Computed values

| formula | space group | case | functional | remark | result |
|---|---|---|---|---|---|
| pyrite-type GeN$_2$ | Pa$\bar{3}$, cubic | - | DFT-r2SCAN | - | phononic thermal conductivity κ$_{ph}$ parallel to the crystallographic a axis at 300 K from the BTE at the r2SCAN level 77.24 W m-1 K-1; r2SCAN lattice thermal conductivity κ$_L$ in the b direction at 300 K from the phonon Boltzmann equation 77.24 W m-1 K-1; c-axis κ$_{lat}$ at 300 K from first-principles Boltzmann transport (r²SCAN) 77.24 W m-1 K-1; phonon mean-free-path at a normalised accumulated thermal conductivity of 0.5 at 300 K (Peierls–Boltzmann equation, r²SCAN) 396.4 nm; average lattice thermal conductivity κ$_L$ at 300 K without isotope scattering (Boltzmann transport equation, r2SCAN) 85.59 W m-1 K-1; relative weight of four-phonon processes in the scattering of heat-conducting phonons at 300 K (r2SCAN Boltzmann transport) 1.7 % |
| Sr$_3$MoN$_4$ | Pbca, orthorhombic | - | MPB, on r2SCAN with the gap of HSE06 | - | shortest wavelength with anomalous dispersion in a waveguide 750 nm |
| ScTiAs | P4/nmm, tetragonal | - | r2SCAN+rVV10, for the best-conducting or the mean polarisation | above a zero of ε1 at 0.84 eV that is too damped to count | lowest plasmon energy (best-conducting or mean polarization) 17.93 eV |
| Ba$_2$Cd$_6$Ge$_3$ | P$\bar{6}$2m, hexagonal | - | linear response in r2SCAN | - | electron-phonon coupling constant 0.43 |
| SrAl2S4 | Fddd | (112) surface | DFT-r2SCAN | - | surface energy γ 0.55 J m⁻² |
| NaGe$_2$N$_3$ | Cmc2$_1$, orthorhombic | - | DFT-r2SCAN | - | phononic thermal conductivity κ$_{ph}$ parallel to the crystallographic a axis at 300 K from the BTE at the r2SCAN level 24.99 W m-1 K-1; r2SCAN lattice thermal conductivity κ$_L$ in the b direction at 300 K from the phonon Boltzmann equation 31.49 W m-1 K-1; c-axis κ$_{lat}$ at 300 K from first-principles Boltzmann transport (r²SCAN) 32.78 W m-1 K-1; phonon mean-free-path at a normalised accumulated thermal conductivity of 0.5 at 300 K (Peierls–Boltzmann equation, r²SCAN) 171.0 nm; average lattice thermal conductivity κ$_L$ at 300 K without isotope scattering (Boltzmann transport equation, r2SCAN) 30.59 W m-1 K-1; relative weight of four-phonon processes in the scattering of heat-conducting phonons at 300 K (r2SCAN Boltzmann transport) 6.2 % |
| chalcopyrite ZnSiAs$_2$ | - | temperature: 900 | r2SCAN+rVV10 | - | c-axis κ$_{lat}$ at 900 K from first-principles Boltzmann transport (r²SCAN) 5.91 W m-1 K-1 |
| L21 Ni$_2$TaAl | - | - | r2SCAN+rVV10 | - | mass per unit volume 10.43 g/cm^3; energy above the convex hull of competing phases 14 meV atom⁻¹; E$_{coh}$ 5.92 eV per atom; density of states at the Fermi level 0.51 per eV per atom |
| α-Sr$_2$CrO$_4$ | - | - | DFT-r2SCAN | - | transparency bandwidth above the lowest plasmon energy 0.26 eV; chroma in the L*a*b* color space 9; perceptual lightness L* 50; a* (CIE 1976 L*a*b*) -5; yellowness (b*) 8; smallest principal value of ħω_p 0.10 eV |
| double perovskite Sr$_2$NdBiO$_6$ | - | - | DFT-HSE06 | 4f levels left out | theoretical E$_{gap}$ 3.76 eV |
| BaLaF5 | C2/c | - | DD-RSH-CAM with spin-orbit coupling | - | theoretical E$_{gap}$ 12.61 eV |
| WRu2 | P21/m | - | r2SCAN+rVV10 | - | net spin moment 0.00 μ_B/atom |
| TiGeTe$_4$ | Cmc2$_1$, orthorhombic | - | vdW-DF3-opt2 | - | mass per unit volume 6.30 g/cm^3; energy above the convex hull of competing phases 16 meV atom⁻¹ |
| Li$_2$SrGeTe$_4$ | I$\bar{4}$2m, tetragonal | - | DFT-HSE06 | - | theoretical E$_{gap}$ 0.81 eV |
| CsCl-type LaCd | Pm-3m | - | r2SCAN, from the optical spectrum | - | free-carrier plasma frequency ω$_p$ 4.22 eV |
| Mg$_3$Rh$_4$Al(211) | Im$\bar{3}$m, cubic | - | DFT-r2SCAN | - | surface energy γ 2.08 J m⁻² |